1. Ag2ZnF6 (P21/c): r²SCAN Neel temperature 84 K, mean field temperature 181 K, Curie Weiss temperature -160 K, magnon bandwidth 94 meV, fastest magnon speed 39 km/s, slowest magnon speed 7.7 km/s